{"compound": "a-SiO2 with a surface OH coverage of 4.1 per nm²", "system": "reaction [C6H14Si]H* + RuO4 → [C6H14Si]ORuO2(OH)* at a full inhibitor layer of butyl(dimethylamino)dimethylsilane (bound by SiMe2(nBu)(NMe2) + H* → SiC6H15* + C2H7N; 2.1 per nm²), surface cell area 1.45 nm², p = 10 Pa", "method": "transition-state theory on HSE06-D3(BJ)//r2SCAN+rVV10", "remark": "not checked against measurements; its electronic state is in doubt; one patch of a glass that a learned potential made; the product can fall back, so it assumes a further step that takes 1 s; the slab has a lower form; with estimated vibrations", "log10 of the net rate per site in s⁻¹ at 150 °C, for this reaction in the absence of competing ones": -2.7, "log10 of the net rate per site in s⁻¹ at 250 °C, for this reaction in the absence of competing ones": -2.0, "log10 of the net rate per site in s⁻¹ at 350 °C, for this reaction in the absence of competing ones": -1.4}